HSE06 at r2SCAN's lattice run on zinc-blende GaAs, B–vacancy complex (BGa–VGa), charge -3, Cs symmetry, local vibrational mode: the 3rd highest of 3 finished: harmonic wavenumber for a supercell of 64 lattice sites with single-k-point sampling = 461 cm^-1
rev-vdW-DF2 run on amorphous SiO2 slab bearing 4.1 OH per square nanometer of surface, band of the bend of OH bonded to Hf and Si (one mode per cell) at the reacting site after the step O-H* + HfCl4 → O-HfCl3* + HCl, 1.5 nm² per periodic cell (remark: such values missed their lab check in r2SCAN+rVV10; one small patch, and a learned potential made the glass; the product may have lower forms) finished: harm. freq. = 1188 cm^-1
PBEsol run on Si(100)-(2×1) surface made up of H–Si–Si–NH2 dimers with all NH2 groups on one side of the row, band of the bend of SiH bonded to three Si (8 modes per cell), 1.2 nm² per periodic cell finished: ω_harm (intensity-weighted mean) = 580 cm^-1
r2SCAN run on 4H-SiC, C–C complex (C_i–C_i), 4H polytype, charge 0, Cs symmetry, local vibrational mode: the 3rd highest of 7, mainly a stretch of C-C finished: harm. freq. = 1327 cm^-1, harmonic LVM frequency ω of the doubly ¹³C-labeled defect (both ¹²C replaced) = 1297 cm^-1, wavenumber ν̃ in the harmonic approximation (C-13 replacing one C-12 atom 1.44 Å away from the defect's C) = 1310 cm^-1
RPBE at r2SCAN's lattice run on β-Si3N4, Mg replacing Si (MgSi), charge -1, Cs symmetry, local vibrational mode: the 2nd highest of 3, mostly of atoms other than the defect's Mg finished: harm. freq. = 1183 cm^-1
HSE06 at r2SCAN's lattice run on monoclinic Ga2O3, C–Zr complex (CO–ZrGa), charge -1, at a 6-fold site of Ga and a 4-fold site of O, C1 symmetry, local vibrational mode: the only one, mainly a stretch of Ga-C (remark: its lab check passed, but had no case like this) finished: harm. freq. = 923 cm^-1
rev-vdW-DF2 run on otherwise hydrogen-terminated Ge(110) surface, band of the rock of SiH3 bonded to Ge (2 modes per cell) at the reacting site before the step SiH3* → SiH* + H2(g) (at two bonded surface atoms (Ge-SiH3 and Ge-H)), 1.4 nm² per periodic cell finished: ω_harm (intensity-weighted mean) = 474 cm^-1
r2SCAN run on baddeleyite-type HfO2, C–In complex (CO–InHf), charge +3, at a 3-fold site of O, C1 symmetry, local vibrational mode: the highest of 3 (remark: its lab check passed, but had no case like this; the structure may be metastable in r2SCAN) finished: harm. freq. = 1044 cm^-1, ω_harm (¹²C → ¹³C at the defect's C) = 1015 cm^-1, harmonic vibrational frequency with ¹⁸O substituted for ¹⁶O at an O site 1.40 Å from the defect C atom = 1035 cm^-1
HSE06-D3(BJ) run on OH-terminated α-Al2O3(0001) with 15.3 bridging OH nm⁻², band of the bend of OH bonded to two Al (the 4th highest in wavenumber of 4 such; one mode per cell) at the reacting site before the step O-H* + SiMe3Cl → O-SiMe3* + HCl, 1.4 nm² per periodic cell (remark: such values missed their lab check in r2SCAN+rVV10; less sure, as it couples to atoms that were held) finished: harm. freq. = 774 cm^-1
ωB97X-D3(BJ) run on gaseous IrOI⁺, doublet, cation of: iodooxoiridium (remark: a ground state's spin is unsure) finished: vibrational wavenumber in the harmonic approximation (mode 1 out of 3, lowest first) = 113 cm^-1, vibrational wavenumber in the harmonic approximation (mode 2 out of 3, lowest first) = 262 cm^-1, vibrational wavenumber in the harmonic approximation (mode 3 out of 3, lowest first) = 1016 cm^-1